Simulation summary

| formula | case | functional | remark | result |
|---|---|---|---|---|
| gaseous TaHF | name: fluorohydridotantalum | PBE0-D3(BJ)//ωB97X-D3(BJ) | not checked against measurements | VDE of the anion 1.07 eV |
| the aqueous cleavage of the Si-O bond of Si(CH3)(OH)2-OSiH3 (a cluster model of a low-k organosilicate) by H3PO4 with H3O⁺ | 3 further explicit waters, etchant at 1 mol/L, its parts already together, associative path | PBE0-D3(BJ)/SMD//B3LYP-D4 | this method missed its lab check | activation free energy at 25 °C (largest rise from the reactants or any earlier minimum) 70.4 kJ mol⁻¹; log10 k (Eyring, per bond, k in s⁻¹, 25 °C, 1 M preassociated etchant) 0.5 |
| polar Pca2_1 Hf₀.₅Zr₀.₅O₂(001) slab between the (111) faces of two platinum electrodes shorted together | thickness: 8 cation planes, alloy: ordered, electrodes: fcc Pt strained to the film, model: abrupt single-domain, P reference: cubic fluorite, plane numbering: along P | r²SCAN+rVV10 | not checked against measurements; the electrode is strained by up to 5.7%; an electrode reconstructed | mean QTAIM charge of the cations in cation plane 1 2.62 e; mean QTAIM charge of the cations in cation plane 2 2.67 e; mean QTAIM charge of the cations in cation plane 3 2.67 e; mean QTAIM charge of the cations in cation plane 4 2.67 e; mean QTAIM charge of the cations in cation plane 5 2.67 e; mean QTAIM charge of the cations in cation plane 6 2.67 e |
| adsorbed O atom on suspended monolayer GeS with the puckered, black-phosphorus-like structure | - | dielectric-dependent range-separated hybrid r²SCAN | the defect holds the carrier little better than the perfect sheet does; the same atoms are lower as another defect; an unsure charge correction; a charge is only barely stable; such values missed their lab check | ε(+2/0) − E_v 0.14 eV; E_c − ε(+2/0) 3.32 eV; (+2/0) charge transition level relative to the vacuum level -6.00 eV |